Formula, Space group, Case, Theory, Remark, Result, experiment
Ru3Ni, Imm2, -, HSE06, without LO-TO splitting, top zone-centre optical mode 270 cm⁻¹, -
VPdN2, "I-42d, No. 122", -, PBEsol, -, average volume per atom 11.6 Å3/atom, -
Co4Ga, "I4/m, No. 87", -1.2% equibiaxial strain in (001), r2SCAN, doubtful, orbital magnetic moment of the most magnetic element 0.065 Bohr magnetons; strain-induced change in total energy 1.790 meV/atom; half-trace of the in-plane stress tensor (compression negative) -2.508 GPa, -
NaAgI6, "P-1, No. 2", -, PBEsol+U, -, average volume per atom 41.0 Å3/atom, -
1T-PtSe2, P-3m1, +1% uniaxial strain along [11-20], HSE06+D3(BJ), -, calculated band-gap energy 0.00 eV, "PtSe2 (1T, P-3m1): band gap = 0.62 eV (film, bilayer, scanning tunneling spectroscopy)"
Rh3VAs4, Pm, -, PBEsol+DMFT, -, calculated band-gap energy 0.00 eV, -
Pd9CuSn2, P4/mmm, -, r2SCAN, -, average volume per atom 15.5 Å3/atom, -
CaMnCl6, "R-3, No. 148", -, WC, -, electron effective mass m* 2.99 m0, -